Calculated properties

compound, case, method, remark, "log10 k_ads→TS (s⁻¹) at 25 °C, adsorbed state as reactant", "log10 k_ads→TS (s⁻¹) at 250 °C, adsorbed state as reactant", "log10 k_ads→TS (s⁻¹) at 600 °C, adsorbed state as reactant"
(101) surface of α-cristobalite SiO₂ with 4.9 F/nm², "etch step (*O)2SiF2 + Cl(g) → (*O)SiClF2 + *O• (Cl• breaking the Si-O back bond, from the Si side; once the site has reacted with 1 HF), A = 1.63 nm² per surface cell", transition-state theory on r2SCAN+rVV10, this method missed its lab check on barriers; semilocal DFT tends to lower or remove radicals' barriers, -11.7, -1.4, 4.2